Simulation summary

Ti3Ta2B6 [Cmmm] by r2SCAN -> unscreened Drude plasma frequency ħω_p 4.37 eV, smallest eigenvalue of the unscreened plasma frequency tensor 3.29 eV, lowest plasmon energy 22.44 eV, opaque-surface solar absorptance α_sol 47 %, visible light transmission (VLT) through a 10 nm film 25 %, bandwidth of hyperbolic dispersion 0.00 eV
InPtZnZr [F4̄3m] by r2SCAN -> unscreened Drude plasma frequency ħω_p 4.97 eV, lowest plasmon energy 13.66 eV, onset of interband transitions 0.34 eV, opaque-surface solar absorptance α_sol 48 %, visible light transmission (VLT) through a 10 nm film 25 %, mean imaginary dielectric constant ε₂ due to interband transitions at wavelengths of 800 to 2500 nm 11
CaLa4Ga5 [P4/mmm] by r2SCAN -> unscreened Drude plasma frequency ħω_p 3.54 eV, smallest eigenvalue of the unscreened plasma frequency tensor 3.08 eV, lowest plasmon energy 11.32 eV, plasmonic figure of merit −ε′/ε″ at 633 nm 0.22, opaque-surface solar absorptance α_sol 38 %, visible light transmission (VLT) through a 10 nm film 19 %
Pb₃SZr₅ [P6₃/mcm] by r2SCAN -> unscreened Drude plasma frequency ħω_p 2.50 eV, smallest eigenvalue of the unscreened plasma frequency tensor 2.01 eV, lowest plasmon energy 16.30 eV, opaque-surface solar absorptance α_sol 49 %, visible light transmission (VLT) through a 10 nm film 27 %, bandwidth of hyperbolic dispersion 0.00 eV
BaZn₄Zr [P6/mmm] by r2SCAN -> unscreened Drude plasma frequency ħω_p 3.07 eV, smallest eigenvalue of the unscreened plasma frequency tensor 1.72 eV, lowest plasmon energy 11.33 eV, opaque-surface solar absorptance α_sol 47 %, visible light transmission (VLT) through a 10 nm film 25 %, bandwidth of hyperbolic dispersion 0.00 eV
AuBiCa₄O [I4mm] by r²SCAN+rVV10 -> unscreened Drude plasma frequency ħω_p 2.19 eV, smallest eigenvalue of the unscreened plasma frequency tensor 2.11 eV, lowest plasmon energy 1.51 eV, optical transparency window width ΔE above the plasmon 0.00 eV, opaque-surface solar absorptance α_sol 64 %, visible light transmission (VLT) through a 10 nm film 57 %
Ba₂Bi₃InPd₄ [P4̄m2] by r²SCAN+rVV10 -> unscreened Drude plasma frequency ħω_p 3.97 eV, smallest eigenvalue of the unscreened plasma frequency tensor 2.50 eV, lowest plasmon energy 10.82 eV, plasmonic figure of merit −ε′/ε″ at 633 nm 0.74, opaque-surface solar absorptance α_sol 42 %, visible light transmission (VLT) through a 10 nm film 53 %
Mo₃NSn [Pm3̄m] by r2SCAN -> unscreened Drude plasma frequency ħω_p 4.47 eV, lowest plasmon energy 19.59 eV, plasmonic figure of merit −ε′/ε″ at 633 nm 0.26, opaque-surface solar absorptance α_sol 35 %, visible light transmission (VLT) through a 10 nm film 16 %, mean imaginary dielectric constant ε₂ due to interband transitions at wavelengths of 800 to 2500 nm 51
Ag2ZnSn [P4/mmm] by r2SCAN -> unscreened Drude plasma frequency ħω_p 8.48 eV, smallest eigenvalue of the unscreened plasma frequency tensor 8.26 eV, lowest plasmon energy 10.84 eV, plasmonic figure of merit −ε′/ε″ at 633 nm 0.96, opaque-surface solar absorptance α_sol 21 %, visible light transmission (VLT) through a 10 nm film 22 %
HfFe3B2 [P6/mmm] by r2SCAN -> unscreened Drude plasma frequency ħω_p 5.06 eV, smallest eigenvalue of the unscreened plasma frequency tensor 3.85 eV, lowest plasmon energy 20.95 eV, plasmonic figure of merit −ε′/ε″ at 633 nm 0.02, opaque-surface solar absorptance α_sol 40 %, visible light transmission (VLT) through a 10 nm film 22 %
AuMg₆Pt₅ [Cmmm] by r2SCAN -> unscreened Drude plasma frequency ħω_p 6.98 eV, smallest eigenvalue of the unscreened plasma frequency tensor 6.36 eV, lowest plasmon energy 15.90 eV, plasmonic figure of merit −ε′/ε″ at 633 nm 0.50, opaque-surface solar absorptance α_sol 29 %, visible light transmission (VLT) through a 10 nm film 26 %
Sc3RhIn2 [Cmmm] by r2SCAN -> unscreened Drude plasma frequency ħω_p 2.87 eV, smallest eigenvalue of the unscreened plasma frequency tensor 2.42 eV, lowest plasmon energy 12.86 eV, opaque-surface solar absorptance α_sol 46 %, visible light transmission (VLT) through a 10 nm film 29 %, bandwidth of hyperbolic dispersion 0.00 eV
Pd₈SbSn₂ [Immm] by r2SCAN -> unscreened Drude plasma frequency ħω_p 4.50 eV, smallest eigenvalue of the unscreened plasma frequency tensor 3.98 eV, plasmonic figure of merit −ε′/ε″ at 633 nm 0.43, opaque-surface solar absorptance α_sol 36 %, visible light transmission (VLT) through a 10 nm film 29 %, bandwidth of hyperbolic dispersion 0.00 eV
ErZn₁₂ [I4/mmm] by r2SCAN -> unscreened Drude plasma frequency ħω_p 5.94 eV, smallest eigenvalue of the unscreened plasma frequency tensor 5.18 eV, lowest plasmon energy 12.39 eV, opaque-surface solar absorptance α_sol 31 %, visible light transmission (VLT) through a 10 nm film 10 %, bandwidth of hyperbolic dispersion 0.00 eV
NdIrSi [P213] by r2SCAN -> unscreened Drude plasma frequency ħω_p 2.66 eV, lowest plasmon energy 15.24 eV, opaque-surface solar absorptance α_sol 47 %, visible light transmission (VLT) through a 10 nm film 23 %, mean imaginary dielectric constant ε₂ due to interband transitions at wavelengths of 800 to 2500 nm 26
AsRhTi [P6̄2m] by r2SCAN -> unscreened Drude plasma frequency ħω_p 1.66 eV, smallest eigenvalue of the unscreened plasma frequency tensor 1.55 eV, lowest plasmon energy 21.07 eV, opaque-surface solar absorptance α_sol 45 %, visible light transmission (VLT) through a 10 nm film 22 %, bandwidth of hyperbolic dispersion 0.00 eV
Ca₅Ga₂Ge₅ [C2/m] by r2SCAN -> unscreened Drude plasma frequency ħω_p 2.69 eV, smallest eigenvalue of the unscreened plasma frequency tensor 1.29 eV, lowest plasmon energy 13.57 eV, opaque-surface solar absorptance α_sol 48 %, visible light transmission (VLT) through a 10 nm film 23 %, bandwidth of hyperbolic dispersion 0.41 eV
Au₃Ga₄PdSr₂ [P4̄m2] by r2SCAN -> unscreened Drude plasma frequency ħω_p 4.88 eV, smallest eigenvalue of the unscreened plasma frequency tensor 3.43 eV, lowest plasmon energy 11.99 eV, plasmonic figure of merit −ε′/ε″ at 633 nm 0.84, opaque-surface solar absorptance α_sol 30 %, visible light transmission (VLT) through a 10 nm film 30 %
HfNi₅P₂ [Immm] by r2SCAN -> unscreened Drude plasma frequency ħω_p 3.34 eV, smallest eigenvalue of the unscreened plasma frequency tensor 3.11 eV, lowest plasmon energy 19.56 eV, plasmonic figure of merit −ε′/ε″ at 633 nm 0.09, opaque-surface solar absorptance α_sol 45 %, visible light transmission (VLT) through a 10 nm film 31 %
BaCd₂ [Imma] by r2SCAN -> unscreened Drude plasma frequency ħω_p 2.99 eV, smallest eigenvalue of the unscreened plasma frequency tensor 2.63 eV, lowest plasmon energy 7.69 eV, plasmonic figure of merit −ε′/ε″ at 633 nm 0.40, opaque-surface solar absorptance α_sol 38 %, visible light transmission (VLT) through a 10 nm film 31 %
Co₂GaLa₆ [Immm] by r2SCAN -> unscreened Drude plasma frequency ħω_p 1.89 eV, smallest eigenvalue of the unscreened plasma frequency tensor 1.69 eV, lowest plasmon energy 10.68 eV, plasmonic figure of merit −ε′/ε″ at 633 nm 0.22, opaque-surface solar absorptance α_sol 38 %, visible light transmission (VLT) through a 10 nm film 20 %
Ir₂Mg₃PtY₃ [P6̄2m] by r2SCAN -> unscreened Drude plasma frequency ħω_p 3.04 eV, smallest eigenvalue of the unscreened plasma frequency tensor 2.64 eV, lowest plasmon energy 9.02 eV, plasmonic figure of merit −ε′/ε″ at 633 nm 0.30, opaque-surface solar absorptance α_sol 39 %, visible light transmission (VLT) through a 10 nm film 24 %
As₂BaMnRu [I4̄m2] by r2SCAN -> unscreened Drude plasma frequency ħω_p 3.43 eV, smallest eigenvalue of the unscreened plasma frequency tensor 2.54 eV, lowest plasmon energy 12.83 eV, opaque-surface solar absorptance α_sol 56 %, visible light transmission (VLT) through a 10 nm film 38 %, bandwidth of hyperbolic dispersion 0.00 eV
CuPd₃ [I4/mmm] by r2SCAN -> unscreened Drude plasma frequency ħω_p 4.98 eV, smallest eigenvalue of the unscreened plasma frequency tensor 4.29 eV, lowest plasmon energy 7.66 eV, plasmonic figure of merit −ε′/ε″ at 633 nm 0.68, opaque-surface solar absorptance α_sol 29 %, visible light transmission (VLT) through a 10 nm film 24 %